First-principles data

MgPd4 (space group P213), (1 1 0) surface plane / r2SCAN / surface energy 1.47 J/m²
Cs3SbO (space group P-4m2), (1 1 1) surface plane / r2SCAN / surface energy 0.14 J/m²
Mg2Ni3Pt (space group R-3m), (10-17) surface plane / r2SCAN / surface energy 1.76 J/m²
SrAgAlGe2 (space group I-4m2), (105) surface / r2SCAN / surface energy 0.63 J/m²
BeGaAlO4 (space group Imma), (0 0 1) surface plane / r2SCAN / surface energy 1.35 J/m²
strontium germanate (SrGeO3) (space group Pm-3m), (1 0 0) surface plane / r2SCAN (remark: may be polar) / surface energy 1.28 J/m²
TmZrGa4 (space group I-4m2), (0 0 1) surface plane / r2SCAN / surface energy 0.87 J/m²
ordered NiGe0.75Si0.25 (space group P21/m), (1 0 3) surface plane, no spin / r2SCAN / surface energy 1.66 J/m²
TbYPt6 (space group Fm-3m), (211) surface / r2SCAN+rVV10 / surface energy 2.28 J/m²
Ta2Ru2SnTe (space group I-42d), (110) surface / r2SCAN / surface energy 1.96 J/m²
LiCuAl (space group P-3m1), (0001) surface plane / r2SCAN / surface energy 0.29 J/m²
ordered Mg0.5Zn0.5Te0.5Se0.5 (space group R3m), (11-20) surface plane / r2SCAN / surface energy 0.42 J/m²
Pt2B (space group P-3m1), (01-11) surface plane / vdW-DF-cx / surface energy 1.56 J/m²
NaCuO2 (space group C2/m), (10-1) surface / r2SCAN+U+rVV10 / surface energy 0.48 J/m²
Zr15Ag2Hg2Sb (space group P42/m), (1 3 0) surface plane / r2SCAN+rVV10 / surface energy 2.02 J/m²
YZr2TaSnC3 (space group P63mc), (10-11) surface plane / r2SCAN / surface energy 1.82 J/m²
Co4NiPt4 (space group C2/m), (0 0 1) surface plane / r2SCAN / surface energy 1.37 J/m²
IrGe4As3 (space group P1), (1 1 -2) surface plane / r2SCAN+rVV10 (remark: may be polar) / surface energy 1.19 J/m²
Ta2Re5GeB2 (space group P4/mbm), (3 1 0) surface plane / r2SCAN / surface energy 2.90 J/m²
K2AuBi (space group Cmcm), (3 1 0) surface plane / r2SCAN / surface energy 0.26 J/m²
TlLu7Ge4O20 (space group P1), (1 0 -1) surface plane / r2SCAN / surface energy 0.88 J/m²
Heusler Co2MnGe, (1 1 1) surface plane / r2SCAN / surface energy 2.38 J/m²
Ta5S2 (space group I4/mmm), (0 0 1) surface plane / r2SCAN+rVV10 / surface energy 0.38 J/m²
Ba3Ni2Ge2S3 (space group I4/mmm), (0 0 1) surface plane, no spin / r2SCAN+rVV10 / surface energy 0.44 J/m²